DFT results

rev-vdW-DF2 predicts that AsH3 on unpassivated, bare Co(0001) (coverage 1.19 per nm², intact) (remark: at best metastable, as a reacted form is lower in r2SCAN+rVV10) has a shortest adsorbate–surface As–Co distance of 2.32 Å.